{"compound": "Cd5S3Se2", "space_group": "No. 160", "system": "+1% biaxial strain in the (0001) plane", "method": "GGA-PBEsol", "a-axis length [angstrom]": 4.236, "c-axis length [angstrom]": 50.99, "crystal density [g/cc]": 5.130, "mean NN distance [angstrom]": 2.553, "shortest bond length from Cd to its first coordination sphere [angstrom]": 2.527, "d_max from Cd to its first coordination shell [angstrom]": 2.640}
{"compound": "NbRuB", "space_group": "No. 189", "system": "-1.5% uniaxial strain along [11-20]", "method": "GGA-PBE", "a-axis length [angstrom]": 6.284, "c-axis length [angstrom]": 3.260, "crystal density [g/cc]": 9.226, "mean NN distance [angstrom]": 2.356, "shortest bond length from Ru to its first coordination sphere [angstrom]": 2.230, "d_max from Ru to its first coordination shell [angstrom]": 2.793}